Calculated properties

Compound & Space group & System & Functional & Remark & Result \\
\hline
bulk diffusion of Ge in Ru & - & - & GGA-PBEsol & the same calculation in r2SCAN missed its lab check & migration barrier of the pair of substitutional Ge and a vacancy on Ru sites 2.14 eV \\
amorphous InGaO_x (In/Ga = 1/5) & - & In atom (bonded to 5 O at 2.06 to 2.33 Å), pristine structure from quench run 7 & r²SCAN & such values missed their lab check, which had only other elements; a learned potential made the glass & quadrupole coupling C_Q of ¹¹⁵In 200 MHz; field-gradient asymmetry η 0.62 \\
single gas-phase pair of neutral Ta and Pb atoms & - & head-on impact, CM-frame energies, lowest electronic state obtained & scalar-relativistic r²SCAN & not checked against measurements; lacks spin-orbit coupling, which matters here & distance of closest approach (at 1 eV) 2.106 Å; distance of closest approach (at 3 eV) 2.007 Å; distance of closest approach (at 10 eV) 1.817 Å; distance of closest approach (at 30 eV) 1.577 Å; distance of closest approach (at 100 eV) 1.287 Å \\
amorphous-phase Hf$_2$Si$_2$O$_5$N$_2$ & - & one H2 molecule & transition-state theory on PBE0-D3(BJ) on r²SCAN+rVV10 geometries & not checked against measurements; a learned potential made the glass; uncertain by an order of magnitude or more; a real film may be far more permeable; in some cells what the saddle joins is unconfirmed, or the barrier is only a lower bound for its path & log10 of the permeability in mol/(m s Pa) (dilute gas, 25 °C, median over 5 cells) -31.7; log10 of the permeability in mol/(m s Pa) (dilute gas, 200 °C, median over 5 cells) -25.0; log10 of the permeability in mol/(m s Pa) (dilute gas, 400 °C, median over 5 cells) -21.6; log10 of the permeability in mol/(m s Pa) (dilute gas, 900 °C, median over 5 cells) -18.1 \\
the reaction MoH2Cp2* → MoHCp2* + H* on Mo(321) precovered with 10.8 O per nm² & - & 1.67 nm² cell & optB88-vdW//rev-vdW-DF2 & the same calculation in rev-vdW-DF2 missed its lab check on clean surfaces' barriers; no saddle, as the path falls straight to the products & energy of the proposed path's top relative to the gas-phase reactant -1.38 eV \\
gaseous In(C5Me5)Me & - & name: methyl(pentamethylcyclopentadienyl)indium & binary-encounter-Bethe (BEB) theory on G0W0 levels//ωB97X-D3(BJ) & not checked against measurements & total electron-impact ionization cross section at 8 eV 0.582 Å²; total electron-impact ionization cross section at 10 eV 2.04 Å²; total electron-impact ionization cross section at 12 eV 3.64 Å²; total electron-impact ionization cross section at 15 eV 7.36 Å²; total electron-impact ionization cross section at 20 eV 15.3 Å²; total electron-impact ionization cross section at 30 eV 26.2 Å² \\
splitting of CH$_2$OH* into CH$_2$* and OH* on the silicon-terminated (021) face of ZrSi$_2$ (c the shortest axis, b the longest) & - & - & harmonic transition-state theory on r²SCAN+rVV10//rev-vdW-DF2 & the same calculation in rev-vdW-DF2 missed its lab check on barriers & log10 of the forward rate constant in s⁻¹ (200 °C) 2.0; log10 of the forward rate constant in s⁻¹ (300 °C) 4.0; log10 of the forward rate constant in s⁻¹ (400 °C) 5.5; log10 of the backward rate constant in s⁻¹ (300 °C, per site at unit coverages) -8.8 \\
zinc-blende InSb & F-43m & interstitial Mn & r²SCAN+rVV10 & a lower state may be missing & unpaired electrons (charge +2) 5; local moment on the Mn atom (charge +2, in its PAW sphere) 4.26 μB \\
Mo substituted for one N atom 4.8 Å below the N-terminated ε-TaN(10$\bar{1}$1) surface & - & structural relaxation displaces molybdenum from the site & r²SCAN+rVV10 on rescaled rev-vdW-DF2 geometries & the same calculation in rev-vdW-DF2 missed its lab check on pure metals; metastable, as a structure with a displaced host atom lies over 1 eV lower & substitution energy (Mo taken from solid Mo, N returned to gaseous NH3 minus 3/2 H2) 9.41 eV \\
Nb2N & P-31m & Ta migration by the interstitial mechanism & PBEsol on r²SCAN geometries & not checked against measurements; a lower, disordered structure isn't counted; a lower path may be missing & migration barrier (within the (001) plane) 0.77 eV; solution energy at the highest saddle (against bulk Ta) 8.59 eV; migration barrier as a true interstitial, never resting on a host atom's site 0.41 eV \\
GaN (P63mc) with As on 2.78% of the N sites (1.2×10²¹ cm⁻³) & - & periodic array of neutral dopants, at the undoped r2SCAN lattice, no spin-orbit coupling & HSE06 on r²SCAN geometries & not checked against measurements; the valence band edge is ill-defined & shift on doping of the lowest level into which the valence band edge splits -0.193 eV; spectral weight of the lowest level into which the valence band edge splits 64 %; shift on doping of the second-lowest level into which the valence band edge splits 0.632 eV; spectral weight of the second-lowest level into which the valence band edge splits 31 % \\
the reaction Ir(C2H4)2(acac)* → Ir(CH3C(O)CHC(CH2)O)(C2H4)2* + H* on Ir(100) & - & acac: acetylacetonate & harmonic transition-state theory on RPBE//rev-vdW-DF2 & it probably has a faster way to split & log10 of the forward rate constant in s⁻¹ (200 °C) 6.3; log10 of the forward rate constant in s⁻¹ (300 °C) 7.4; log10 of the forward rate constant in s⁻¹ (400 °C) 8.3; log10 of the reaction probability per collision from the gas (300 °C) -6.5 \\
amorphous In-Ga-Zn-O (In:Ga:Zn = 4:1:1) & - & In atom (bonded to 4 O; to 5 O without the defect; 2.69 Å from the defect) at an O vacancy holding one H (charge +1; as H on metal; the missing O was bonded to 2 In, 1 Ga and 1 Zn; nearest metals Ga at 1.9 Å, In at 2.3 Å, Zn at 2.5 Å, In at 2.7 Å and In at 3.9 Å) & LAK on r²SCAN geometries & such values missed their lab check, which had only other elements; a learned potential made the glass & quadrupole coupling C_Q of ¹¹⁵In 275 MHz \\
cubic Y2O3 & Ia-3 & F on O's site next to Ge on Y's site, charge -1, spin 1/2, on the Y site with 6 O at a mean 2.28 Å, about C1 symmetry, nucleus: Ge with 2 O at 1.89 to 1.92 Å, part of the defect and with the most spin & PBEsol on HSE06 geometries & - & quadrupole coupling eQVzz/h of ⁷³Ge -35.6 MHz; net spin on the atom (in its Voronoi cell) 0.492 electrons \\
bare AlN(10$\bar{1}$0) surface & - & ordered monolayer of the alcohol C4H10O (R-OH → RO* + H*, R = butyl, H* on a surface anion), packing density 2.59 molecules/nm², 2 per supercell & rev-vdW-DF2 & - & number of gauche bonds in the tails 0 per cell; mean number of bonds to the surface 1.5 per molecule; mean bond length from the molecule's O to the surface's Al 1.90 Å \\
3-layer stack of α-In2Se3-type Ga2Se3 (fourfold side up) in AcBbA BaCcB CbAaC stacking & - & stacking sequence read from the bottom up, capital letters denote anions & r²SCAN+rVV10 & not checked against measurements; rough, as the gap is nearly or fully closed & share of the conduction band minimum on layer 2 from the bottom 5 %; share of the conduction band minimum on layer 3 from the bottom 95 % \\